Computed values

Task: estimate the PBE result for HfOS (hafnium oxysulfide) in R3m.
Answer: mass density 5.88 g/cm³ and crystal binding energy relative to isolated atoms 6.55 eV/atom

Task: estimate the r2SCAN result for Mn8Co3Pt5 in Pm-3m.
Answer: mass density 11.90 g/cm³, crystal binding energy relative to isolated atoms 4.77 eV/atom and D(EF) 0.18 per eV per atom